DFT results

## intermetallic GaZn5 (P-3m1), cell parameters taken from GaAl5
HSE06 results
calculated band gap: 0.00 eV

## cubic BN, [001] axis strained uniaxially by +1%
MGGAC results
calculated band gap: 5.33 eV
experimental value: unstrained BN (zincblende, F-43m): band gap = 6.4 eV (300 K, indirect)

## NBrCl (P-1), (100) biaxial strain, ε = +2.4%
GW (G₀W₀@HSE06) results
calculated band gap: 5.04 eV

## intermetallic YZn2 (P-62m)
HSE06 results
calculated band gap: 0.00 eV

## yttrium titanium nitride (Y3TiN4) (Cmmm), cell parameters taken from Y3ZrN4
PBEsol+DMFT results
calculated band gap: 0.00 eV

## intermetallic YbNi4Zn (F-43m)
HSE06 results
calculated band gap: 0.00 eV

## TeSe3O12 (P2), +4.5% shear, axes [001] and [010]
RS-DDH+SOC results
calculated band gap: 3.35 eV

## barium zinc lead sulfide (BaZn2Pb3S6) (C2/m)
LDA results
calculated band gap: 0.71 eV

## Si2CN4 (Aea2), +2.4% uniaxial strain along [100], other dimensions held
PBEsol results
calculated band gap: 4.27 eV

## sodium tantalum niobium oxide (Na3Ta2NbO9) (Cmmm)
AM05 results
calculated band gap: 2.02 eV

## barium tin oxide (Ba2SnO4) (Pbam)
MS1 results
calculated band gap: 2.63 eV

## Ba2SiO4 (I4/mmm)
DD-RSH-CAM results
calculated band gap: 5.89 eV

## barium sodium gold fluoride (BaNaAuF6) (C2)
r2SCAN-L results
calculated band gap: 1.86 eV

## magnesium cadmium sulfide (MgCd4S5) (R3m), (11-20) biaxial strain, ε = -3.6%
HSE06 results
calculated band gap: 2.31 eV

## Sb3GaSe3STe2 (Cm)
HSE06+D3(BJ) results
calculated band gap: 0.97 eV

## potassium cadmium fluoride (K2CdF6) (Fm-3m), cell parameters taken from Rb2CdF6
HSE06 results
remark: doubtful: a missing or small moment may come from starting with too little spin, or none
calculated band gap: 0.00 eV